{"formula": "Al₄BaCaO₈", "sg": "Pm, no. 6", "case": "-2.25% biaxial strain in (100), no Poisson relaxation", "xc": "PBEsol", "median of the optical transition energies [eV]": 11.41, "E_strain [meV atom⁻¹]": 13.08, "average in-plane normal stress (+ tensile, − compressive) [GPa]": -8.395}
{"formula": "AgF₄Y", "sg": "P4/mmm, no. 123", "case": "at the lattice parameters of AgSbF₄", "xc": "PBEsol", "median of the optical transition energies [eV]": 10.81}
{"formula": "BeCdSe₄Ti", "sg": "I4̄, no. 82", "xc": "r²SCAN", "median of the optical transition energies [eV]": 4.018}
{"formula": "MoO₁₂W₃", "sg": "I4mm, no. 107", "xc": "r²SCAN", "median of the optical transition energies [eV]": 4.834}
{"formula": "Al₅As₄InP₂", "sg": "P3m1, no. 156", "case": "under 6 GPa", "xc": "r²SCAN", "median of the optical transition energies [eV]": 5.104}
{"formula": "CdCu₂SiTe₄", "sg": "Aem2, no. 39", "xc": "HSE06", "median of the optical transition energies [eV]": 4.645, "E − E(I4̄2m ordering) [meV atom⁻¹]": 22.59}
{"formula": "CaHfSe₃", "sg": "Amm2, no. 38", "xc": "TASK", "median of the optical transition energies [eV]": 4.517}
{"formula": "skippenite (Bi₂Se₂Te)", "sg": "R3̄m, no. 166", "case": "under uniaxial strain of +3.6% in the [0001] direction, other dimensions fixed", "xc": "LDA", "median of the optical transition energies [eV]": 2.233, "directionally averaged hole effective mass (harmonic mean) [m_e]": 0.759}
{"formula": "HgNa₂SSe₃Si", "sg": "Cm, no. 8", "xc": "r²SCANh", "median of the optical transition energies [eV]": 6.262}
{"formula": "Ca₂H₂O₃", "sg": "P3̄m1, no. 164", "xc": "rev-vdW-DF2", "median of the optical transition energies [eV]": 9.485}
{"formula": "Cd₂Mg₆S₉Te₃Zn₄", "sg": "Pm, no. 6", "xc": "PBEsol", "median of the optical transition energies [eV]": 5.560}
{"formula": "CdHg₃MgSe₅", "sg": "Imm2, no. 44", "case": "under 4.5 GPa", "xc": "r²SCAN+D4", "median of the optical transition energies [eV]": 4.438}
{"formula": "sodium azide (NaN₃)", "sg": "C2/m, no. 12", "xc": "PBEsol", "median of the optical transition energies [eV]": 5.845}
{"formula": "LiTiPtGa", "sg": "F-43m", "xc": "PBEsol", "median of the optical transition energies [eV]": 2.426, "Poisson's ratio (Voigt–Reuss–Hill average)": 0.279, "speed of sound (longitudinal, polycrystalline) [km s⁻¹]": 5.162, "aggregate shear-wave velocity VS [km s⁻¹]": 2.858, "Debye temperature ΘD from the average sound velocity [K]": 394.0}
{"formula": "BiMg₂O₆Sb", "sg": "R3̄, no. 148", "xc": "HSE06+BSE", "median of the optical transition energies [eV]": 6.516}
{"formula": "N₆Zn", "sg": "C2, no. 5", "xc": "r²SCAN+D4", "median of the optical transition energies [eV]": 6.211}
{"formula": "Ba₂CuInO₃S", "sg": "P4/nmm, no. 129", "case": "[110]–[001] shear strain: +4.5%", "xc": "HSE06", "median of the optical transition energies [eV]": 7.781}
{"formula": "HfO₈TiZr₂", "sg": "I4/mmm, no. 139", "xc": "TASK", "median of the optical transition energies [eV]": 8.520}
{"formula": "lead-tin yellow type I (Pb₂SnO₄)", "sg": "I4/mmm, no. 139", "case": "under 3 GPa", "xc": "HSE06+BSE", "median of the optical transition energies [eV]": 5.416}
{"formula": "wurtzite-derived Mg₂N₃P", "case": "+1.5% [001] uniaxial strain", "xc": "N12", "median of the optical transition energies [eV]": 9.137, "E_strain [meV atom⁻¹]": 1.128, "uniaxial stress (tension positive) [GPa]": 2.455}
{"formula": "HfPtS₃Te", "sg": "P3m1, no. 156", "case": "+3% [0001] uniaxial strain", "xc": "r²SCAN+rVV10", "median of the optical transition energies [eV]": 3.117, "E_strain [meV atom⁻¹]": 1.501, "uniaxial stress (tension positive) [GPa]": 0.739}
{"formula": "La₂S₂Te", "sg": "I4/mmm, no. 139", "xc": "r²SCAN", "median of the optical transition energies [eV]": 4.462}
{"formula": "CdZn3O4", "sg": "R-3m", "case": "+2% biaxial strain in the (0001) plane, other dimensions held", "xc": "r²SCAN", "median of the optical transition energies [eV]": 7.195, "E_strain [meV atom⁻¹]": 10.33, "average in-plane normal stress (+ tensile, − compressive) [GPa]": 7.442}
{"formula": "β-ytterbium borate", "xc": "r²SCAN", "remark": "4f levels left out", "median of the optical transition energies [eV]": 11.89}
{"formula": "SrCuSeF", "sg": "P4/nmm", "case": "+1.5% biaxial strain in the (001) plane", "xc": "HLE17", "median of the optical transition energies [eV]": 6.319}
{"formula": "rock-salt germanium telluride", "xc": "LDA", "median of the optical transition energies [eV]": 1.126}
{"formula": "YLuC3N6", "sg": "R3", "case": "on the lattice of LuScC3N6", "xc": "PBEsol", "median of the optical transition energies [eV]": 6.483}
{"formula": "arsenic trifluoride (AsF₃)", "sg": "Ama2, no. 40", "xc": "G0W0+BSE", "median of the optical transition energies [eV]": 11.40}
{"formula": "CdMgSe₂", "sg": "Amm2, no. 38", "case": "+0.5% (100) biaxial strain", "xc": "PBEsol", "median of the optical transition energies [eV]": 5.266, "E_strain [meV atom⁻¹]": 0.068, "average in-plane normal stress (+ tensile, − compressive) [GPa]": 0.173}
{"formula": "Hf₂S₅SeTi", "sg": "P3m1, no. 156", "xc": "rev-vdW-DF2", "median of the optical transition energies [eV]": 2.445}
{"formula": "As₂CsGe₂K", "sg": "P3m1, no. 156", "xc": "LAK", "median of the optical transition energies [eV]": 3.639}
{"formula": "cesium strontium bromide (CsSrBr₃)", "sg": "P4/mbm, no. 127", "xc": "HSE06", "median of the optical transition energies [eV]": 9.952}